First-principles data

DFT-r2SCAN gives hexagonal Hf$_{2}$OsAl$_{3}$ [P6$_{3}$/mmc, hexagonal] a calculated band gap of 0.0 eV.
MACE-MPA-0 (machine-learned potential) gives tetragonal TaCu$_{5}$ [P4/mmm, tetragonal] a shear modulus (Hill average) of 45.67 GPa, a Young's modulus (Hill average) of 122.4 GPa, an elastic constant C11 of 187.4 GPa, an elastic constant C12 of 82.01 GPa, an elastic constant C13 of 115.5 GPa and an elastic constant C33 of 149.0 GPa.
DFT-r2SCAN gives tetragonal Ti$_{2}$Pd$_{4}$Ni$_{2}$B [I4/mmm, tetragonal] a density of states within about 0.2 eV of the Fermi level of 1.043 states/eV per atom, a spin polarisation near the Fermi level of 77.58 % and a largest spin moment on one atom of 0.889 μB.
DFT (LDA) predicts that tetragonal Pd$_{2}$Pt$_{2}$Al [I4/mmm, tetragonal] has a density of states within about 0.2 eV of the Fermi level of 0.983 states/eV per atom.